First-principles data

Crystal & Symmetry & System & Theory & Result \\
\hline
Y4Au3Zn & P4/mmm & Sn substituting for Zn, 1 in 4 & r²SCAN & lattice constant a 3.585 Å; lattice constant c 14.44 Å; mean distance from the doped site to its 14 nearest neighbours 3.360 Å; change in volume per atom 1.304 % \\
face-centered cubic cobalt & - & point defect Hf_{Co}, dopant: Hf, 6.25% & r²SCAN & lattice constant a 3.574 Å; mean distance from the doped site to its 12 nearest neighbours 2.605 Å; change in volume per atom 5.208 % \\
Ba3LaTe4 & Cmmm & - & r²SCAN & lattice constant a 9.792 Å; lattice constant b 13.78 Å; lattice constant c 4.849 Å \\
ZrFeRhGa & F-43m & - & r²SCAN & lattice constant a 6.153 Å; density 9.114 g/cm³; mean distance to the nearest neighbour 2.665 Å; shortest distance between two atoms 2.665 Å \\